Simulation summary

compound; system; theory; remark; result
In2O3 (Ia-3) with Ti on 3.12% of the In sites (9.5×10²⁰ cm⁻³); periodic array of neutral dopants, site beside 6 O, at the undoped r2SCAN lattice, site symmetry 2; DFT-r2SCAN; "not checked against measurements; another form is close in energy, and other methods may prefer it"; "mean Ti nearest-neighbour bond length 2.024 Å; smallest interatomic separation between Ti and its nearest neighbors (NN) 1.938 Å; longest Ti nearest-neighbor bond length 2.157 Å; off-site displacement of the titanium atom 0.04 Å; average bond length of the replaced host atom before doping 2.189 Å; average relative lattice constant change expected on relaxing the supercell -0.080 %"
β-Ga2O3 (C2/m) with Ti on 4.17% of the Ga sites (1.6×10²¹ cm⁻³); periodic array of neutral dopants, site beside 6 O, at the undoped r2SCAN lattice, site symmetry m; DFT-r2SCAN; not checked against measurements; "mean Ti nearest-neighbour bond length 2.043 Å; smallest interatomic separation between Ti and its nearest neighbors (NN) 1.951 Å; longest Ti nearest-neighbor bond length 2.134 Å; off-site displacement of the titanium atom 0.02 Å; spin magnetic moment per dopant atom 0.93 μ_B; average bond length of the replaced host atom before doping 1.998 Å"
Ti-doped SnO2 (P42/mnm, 4.17% of Sn sites substituted, 1.1×10²¹ cm⁻³); periodic array of neutral dopants, at the undoped r2SCAN lattice, site symmetry mmm; DFT-r2SCAN; not checked against measurements; "mean Ti nearest-neighbour bond length 1.990 Å; smallest interatomic separation between Ti and its nearest neighbors (NN) 1.985 Å; longest Ti nearest-neighbor bond length 2.001 Å; off-site displacement of the titanium atom 0.00 Å; average bond length of the replaced host atom before doping 2.064 Å"